Zn<sub>4</sub>PtLa<sub>5</sub> (P4/mmm), (110) surface, 7.8 Å film; r2SCAN; nearest-neighbor distance averaged over all atoms: 3.109 Å; slab thickness d between the centres of the outermost atoms: 5.189 Å; shortest interatomic distance d<sub>min</sub>: 2.933 Å
CoRu<sub>2</sub>Sc<sub>3</sub> (Cmmm), (010) surface, 19.9 Å film; LDA; work function φ: 4.46 eV
AuPdCa<sub>2</sub>, (010)-oriented slab, about 9 Å thick (on the ordered crystal's own axes), with Pt for the outermost Au; HISS+SOC; calculated electronic band gap: 0.00 eV
VZr<sub>6</sub>Sb<sub>2</sub> (P31m), neutral v<sub>Zr</sub> defect (11-fold site), 27-atom cell; HSE06 (remark: doubtful: the average over energy may be far from the value at the Fermi level itself, and can even change the other way); DOS within ~0.4 eV of E<sub>F</sub>: 0.637 states/eV per atom
TaZr<sub>5</sub>Hf<sub>2</sub>ON<sub>7</sub> (P1), close pair; PBEsol; DOS within ~0.4 eV of E<sub>F</sub>: 0.309 states/eV per atom
ScSbSeTe<sub>2</sub> (C2/m), atomically thin sheet, 2 layers; HSE06+D3; calculated min. direct gap: 1.665 eV; directionally averaged hole effective mass (harmonic mean): 2.622 mₑ
ZnCd<sub>2</sub>Se<sub>3</sub> (P31m), (10-10) surface, 12.6 Å film; HSE06; electron affinity: 4.01 eV
Al<sub>2</sub>In<sub>3</sub>N<sub>3</sub>As<sub>2</sub> (Cm), neutral V<sub>N</sub> defect (site 2 of 3), 30-atom cell; r2SCAN+SOC; DOS within ~0.4 eV of E<sub>F</sub>: 0.184 states/eV per atom
La2PtCu3Al4 (P-4m2), Tl substituting for Al (site 2 of 3), 1 in 16; HSE06 (remark: doubtful: it includes the strain energy of another functional's geometry); substitution energy E<sub>sub</sub>: 0.64 eV
AgMg<sub>2</sub>Sr (Cmcm), (001) surface, 12.6 Å film; r2SCAN; work function φ: 3.30 eV
Zn<sub>3</sub>S<sub>2</sub>Te (Imm2), (100) surface, 9.9 Å film; HSEsol; calculated min. direct gap: 3.035 eV
Ta2O5 (Pmmn); DD-r2SCANH; calculated max. energy gap near E<sub>F</sub>: 4.607 eV; calculated energy gap between occupied and unoccupied states: 4.607 eV [lab value: Ta2O5 (phase not stated): band gap 4.2 eV (300 K)]
MoV<sub>2</sub>Nb<sub>8</sub>, (100)-oriented slab, about 8 Å thick (on the ordered crystal's own axes); mBEEF; DOS within ~0.2 eV of E<sub>F</sub>: 1.281 states/eV per atom
SrW2O6 (C2/m); PBEsol; calculated electronic band gap: 1.29 eV
Zn<sub>3</sub>MgCa<sub>2</sub> (P6<sub>3</sub>/mmc); r2SCAN; a: 5.725 Å; unit-cell edge length c: 9.104 Å
Al<sub>3</sub>Nb<sub>2</sub>Hf<sub>4</sub>C<sub>3</sub> (C2/c), neutral Al<sub>i</sub> defect, 24-atom cell; HISS; DOS within ~0.4 eV of E<sub>F</sub>: 0.264 states/eV per atom
Ni<sub>6</sub>Ti<sub>7</sub> (R-3m), (10-11) surface, 12.3 Å film; HSE06 (remark: doubtful: it includes the strain energy of another functional's geometry); surface formation energy: 2.30 J m-2
AlFe<sub>3</sub>Si<sub>2</sub> (P4/mmm), Cr<sub>Fe</sub> defect (next to 4 Al, 6 Fe and 4 Si), 1 in 12; PBEsol; a: 2.771 Å; unit-cell edge length c: 8.359 Å; average bond length at the dopant site (14 nearest neighbors): 2.599 Å; volume change per atom: 1.397 %
LiH3S2 (C2/m); PBEsol+D3 (remark: doubtful); directionally averaged hole effective mass (harmonic mean): 1.323 mₑ
AgKRbAs (P2<sub>1</sub>/m); vdW-DF (remark: doubtful); directionally averaged hole effective mass (harmonic mean): 2.989 mₑ
CuLaMgP<sub>2</sub> (P3m1), In<sub>Mg</sub> defect, 1 in 6; PBEsol; substitution energy E<sub>sub</sub>: 1.52 eV
NiNb2S4TeSe (P-1); PET-OMat-S (machine-learned potential) (remark: doubtful: it includes the strain energy of another functional's geometry); energy of mixing ΔE<sub>mix</sub> (reference states: NiNb<sub>2</sub>S<sub>4</sub>Se<sub>2</sub> and NiNb<sub>2</sub>S<sub>4</sub>Te<sub>2</sub>, both in space group C2/m): 1.719 meV per atom
Hf4Cu4Sn2Si2AsP3 (Fmm2); SevenNet-0 (machine-learned potential); incompressibility: 139 GPa
CuAg<sub>4</sub> (C2/m); r2SCAN; a: 9.614 Å; b-axis lattice constant: 2.908 Å; unit-cell edge length c: 11.66 Å; density: 10.19 g/cc; nearest-neighbor distance averaged over all atoms: 2.712 Å; lattice angle β of the conventional cell: 98.57 degrees
chalcopyrite zinc germanium phosphide (I-42d); HSE06; calculated max. energy gap near E<sub>F</sub>: 1.927 eV; calculated energy gap between occupied and unoccupied states: 1.927 eV [lab value: band gap 2.2 eV (chalcopyrite, 0 K, direct)]
ZrSe2Cl2, sheet; TPSS; electron affinity: 4.44 eV
ZrTa2WC4 (I-4m2), (100) surface, 11.2 Å film; HSE06; work function φ: 3.35 eV
GaAl<sub>3</sub>Mn<sub>4</sub>Ir<sub>4</sub>Fe<sub>4</sub> (P-43m); HSE06; calculated electronic band gap: 0.00 eV
ZrSnBr<sub>6</sub> (C2/m), atomically thin sheet, 2 layers; HISS+SOC (remark: doubtful); electron band mass: 0.60 mₑ
CuNiF<sub>6</sub> (R-3), (11-20) surface, 7.3 Å film; r2SCAN (remark: doubtful); electron affinity: 8.74 eV
GaCoRuSi (F-43m), neutral Ga<sub>Co</sub> defect, 32-atom cell; BLYP; DOS within ~0.4 eV of E<sub>F</sub>: 0.511 states/eV per atom
AlNiRuMg (F-43m), (110) surface, 16.8 Å film; PBEsol; work function φ: 4.40 eV